Simulation summary

Crystal; Space group; Method; Result
Nb₇Pt; P4/mmm; r2SCAN; "density ρ 9.977 g/cm³; ⟨dNN⟩ 2.833 Å; length of lattice vector a 6.503 Å; length of lattice vector c 3.328 Å; average distance from the Pt site to its 14 nearest neighbors 3.031 Å"
AgAuAl₂S₄; I4̄; HSE06; "density ρ 4.783 g/cm³; ⟨dNN⟩ 2.334 Å; length of lattice vector a 5.677 Å; length of lattice vector c 10.49 Å; average nearest-neighbor distance around Ag (CN = 4) 2.563 Å; average nearest-neighbor distance around Au (CN = 4) 2.536 Å"